Simulation summary

fragmentation of gaseous TeCl3⁺ to TeCl2⁺ and a neutral Cl atom
functional: ωB97M-V//ωB97X-D3(BJ)
remark: not checked against measurements
dissociation energy at 0 K: 2.57 eV